We ran RPBE-D3//r²SCAN+rVV10 on NO adsorbed on Si-CH3-terminated a-SiO2 (4.1 Si-CH3 nm⁻²) (adsorbed as the whole molecule, 0.69 per square nanometre) (remark: not checked against measurements; one small patch, and a learned potential made the glass; at best metastable, as a reacted form is lower in r2SCAN+rVV10) and found that its adsorption energy (negative if bound) is -0.16 eV.